DFT results

Calculations on hexagonal Be$_{4}$NaO$_{7}$Sb in P6$_{3}$mc (T = 600 K) with r2SCAN yield a percentage contribution of four-phonon processes to the scattering of heat-carrying phonons of 32.
Calculations on a Mo atom occupying a vanadium lattice site (Mo$_{V}$) in triclinic BiO$_{6}$VZn$_{2}$ in P$\bar{1}$ (in the growth limit that most favours this defect) with r2SCAN with HSE06 band edges yield a charge-state +1 formation energy (E$_{F}$ at the VB maximum) of -1.99 eV, a charge-state 0 formation energy (E$_{F}$ at the VB maximum) of 1.12 eV and a charge-state -1 formation energy (E$_{F}$ at the VB maximum) of 4.93 eV.